scalar-relativistic ωB97M-V gives the aluminum–xenon neutral-atom pair in isolation (lowest state found, impact parameter b = 0, vs. Ecm) (remark: not checked against measurements) a minimum internuclear distance at a collision energy of 1 eV of 2.498 Å, a minimum internuclear distance at a collision energy of 3 eV of 2.154 Å, a minimum internuclear distance at a collision energy of 10 eV of 1.782 Å, a minimum internuclear distance at a collision energy of 30 eV of 1.453 Å, a minimum internuclear distance at a collision energy of 100 eV of 1.084 Å and a minimum internuclear distance at a collision energy of 300 eV of 0.803 Å.